## CaMg3 (P63/mmc), (10-11) face, 11.8-Å-thick slab
HSE06 results
computed band gap: 0.00 eV

## Ru6CuIr2Co6 (Cm)
GAM results
remark: not the ground state
computed band gap: 0.00 eV